formula	system	functional	remark	half the slab's total excess 2D stress along the 5.01 Å lattice vector (tensile positive) [N/m]	half the slab's total excess 2D stress perpendicular to the 5.01 Å lattice vector (tensile positive) [N/m]	absolute in-plane excess shear stress per surface parallel to the 5.01 Å cell edge [N/m]
Pca2_1 HfO2 (101) slab in vacuum (8 cation layers)	bulk P along [001], HF surface density of 3 per 36 Å² on each of the two faces	r²SCAN+rVV10	not checked against measurements; includes the effect of the field from its faces' net charge; it may have no barrier to the lower form; only metastable	-0.63	0.00	0.56